DFT results

formula; symmetry; system; method; remark; result
cubic PuPt2; Fd-3m, #227; -; GGA-PBEsol; doubtful: the average over energy may be far from the value at the Fermi level itself, and can even change the other way; D(E) averaged from about 0.2 eV below to about 0.2 eV above EF 2.665 states/eV per atom
orthorhombic CrAu2; Pnma, #62; external pressure of 12 GPa; r2SCAN meta-GGA; -; net magnetic moment μ 0.0 μB/atom